Computed values

MgGeN2 (magnesium germanium nitride) in #156, uniaxial strain ε = -1.5% along [0001] | r2SCAN | lowest optical phonon at the zone centre (negative if imaginary): 168.6 cm⁻¹
CoNiTe2 in #164 | CHGNet 0.3.0 (machine-learned potential) | lowest optical phonon at the zone centre (negative if imaginary): -86.82 cm⁻¹
Mg2SiO4 in P-3m1, +3% biaxial strain in the (10-10) plane | r2SCAN+D3(BJ) | lowest optical phonon at the zone centre (negative if imaginary): 143.5 cm⁻¹
In4NP2Sb in #115 | PBE | lowest optical phonon at the zone centre (negative if imaginary): 37.20 cm⁻¹
SnSe2 (tin(IV) selenide), two-dimensional structure | PBEsol | lowest optical phonon at the zone centre (negative if imaginary): 109.1 cm⁻¹
ordered Ga0.2Al0.8Sb in #44, ε_biax = -0.75% in the (100) plane | PBEsol | lowest optical phonon at the zone centre (negative if imaginary): 48.19 cm⁻¹
Ga3Al2InN6 in P31m | PBEsol | lowest optical phonon at the zone centre (negative if imaginary): 131.8 cm⁻¹ | mean electronic relative permittivity: 5.678 | long-wavelength refractive index (mean over directions): 2.383 | birefringence (extraordinary less ordinary index): 0.033
SnGe2O6 in #5 | rigid-ion Morse (force field) | lowest optical phonon at the zone centre (negative if imaginary): 76.45 cm⁻¹
CoPdPt2Ni4 in Pmmm | EAM (force field) | lowest optical phonon at the zone centre (negative if imaginary): 89.01 cm⁻¹
ordered SrZr0.5Ti0.5O3 in #87 | PBEsol | lowest optical phonon at the zone centre (negative if imaginary): -34.53 cm⁻¹ | mean electronic relative permittivity: 5.371 | long-wavelength refractive index (mean over directions): 2.318 | birefringence (extraordinary less ordinary index): 0.020
ZrTiSe2Te2, sheet, +0.75% biaxial strain in its plane | PET-MAD-S 1.6 (machine-learned potential) | lowest optical phonon at the zone centre (negative if imaginary): 67.30 cm⁻¹
Pt2LiIn in #123 | MACE-MPA-0 (machine-learned potential) | lowest optical phonon at the zone centre (negative if imaginary): 84.17 cm⁻¹
ordered Sn0.125Si0.375Ge0.5 in #25, ε_biax = +2% in the (001) plane, all other strains zero | PET-OMat-S (machine-learned potential) | lowest optical phonon at the zone centre (negative if imaginary): 62.11 cm⁻¹
B2 nickel monoaluminide, ε_biax = -0.8% in the (110) plane | PET-MAD-S 1.6 (machine-learned potential) | lowest optical phonon at the zone centre (negative if imaginary): 303.0 cm⁻¹
ordered Zn0.25Cd0.75Se0.5Te0.5 in #156 | AM05 | lowest optical phonon at the zone centre (negative if imaginary): 23.32 cm⁻¹
ordered Rb0.5K0.5Br0.5I0.5 in #123, ε_biax = +3.6% in the (001) plane | PBE | lowest optical phonon at the zone centre (negative if imaginary): 27.44 cm⁻¹ | mean electronic relative permittivity: 2.536 | long-wavelength refractive index (mean over directions): 1.593 | birefringence (extraordinary less ordinary index): 0.009
Co3Al5 in #6 | PET-OMat-S (machine-learned potential) | lowest optical phonon at the zone centre (negative if imaginary): 79.96 cm⁻¹
ZrTaV2N4 in #166 | PET-OMAD-S (machine-learned potential) | lowest optical phonon at the zone centre (negative if imaginary): -210.2 cm⁻¹
YAlO3 (yttrium orthoaluminate) in #167, ε_biax = +0.75% in the (0001) plane | r2SCAN | lowest optical phonon at the zone centre (negative if imaginary): 57.08 cm⁻¹
alpha-gallium | MACE-MPA-0 (machine-learned potential) | lowest optical phonon at the zone centre (negative if imaginary): 61.50 cm⁻¹
cubic LAO in #221, ε_biax = +1.5% in the (111) plane | PBEsol | lowest optical phonon at the zone centre (negative if imaginary): 144.9 cm⁻¹
NaLiTa2O6 in R3 | MACE-MPA-0 (machine-learned potential) | lowest optical phonon at the zone centre (negative if imaginary): 122.6 cm⁻¹
NbWO5 in #26 | PET-OMAD-S (machine-learned potential) | lowest optical phonon at the zone centre (negative if imaginary): 57.72 cm⁻¹
InB3P4 in #215 | PET-OMAD-S (machine-learned potential) | lowest optical phonon at the zone centre (negative if imaginary): 129.5 cm⁻¹